Computed values

Sr2MgWO6 (Fm-3m); PBE; density: 6.240 g/cm³; mean distance to the nearest neighbour: 2.123 Å; lattice constant a: 7.991 Å; mean distance from Sr to its 12 nearest neighbours: 2.826 Å
AgPtAu (C2/c); r2SCAN; density: 16.69 g/cm³; mean distance to the nearest neighbour: 2.814 Å; lattice constant a: 4.987 Å; lattice constant b: 8.628 Å; lattice constant c: 4.941 Å; β of the conventional cell: 110.6 °
MoWSi4 (Cmmm); PBE; density: 7.960 g/cm³; mean distance to the nearest neighbour: 2.608 Å; lattice constant a: 4.558 Å; lattice constant b: 7.871 Å; lattice constant c: 4.560 Å; mean distance from W to its 10 nearest neighbours: 2.627 Å
Ta4Nb2AsPC4 (Cm); r2SCAN; density: 10.37 g/cm³; mean distance to the nearest neighbour: 2.205 Å; lattice constant a: 11.27 Å; lattice constant b: 5.999 Å; lattice constant c: 5.793 Å; β of the conventional cell: 119.6 °
In6As3SbP2 (P31m); PBEsol; density: 5.395 g/cm³; mean distance to the nearest neighbour: 2.602 Å; lattice constant a: 7.436 Å; lattice constant c: 7.054 Å; mean distance from Sb to its 4 nearest neighbours: 2.805 Å; mean distance from P to its 4 nearest neighbours: 2.554 Å
Si3Ge2C3 (Fmm2); PBEsol; density: 4.189 g/cm³; mean distance to the nearest neighbour: 1.986 Å; lattice constant a: 6.664 Å; lattice constant b: 6.746 Å; lattice constant c: 9.367 Å; mean distance from Si to its 4 nearest neighbours: 2.095 Å
LaThRu6B4 (P6/mmm); r2SCAN; density: 10.44 g/cm³; mean distance to the nearest neighbour: 2.350 Å; lattice constant a: 5.539 Å; lattice constant c: 6.109 Å; mean distance from Th to its 20 nearest neighbours: 3.161 Å; mean distance from La to its 20 nearest neighbours: 3.164 Å
Zr4C3N (Pm-3m); PBEsol; density: 6.894 g/cm³; mean distance to the nearest neighbour: 2.320 Å; lattice constant a: 4.641 Å; mean distance from N to its 6 nearest neighbours: 2.320 Å; mean distance from C to its 6 nearest neighbours: 2.320 Å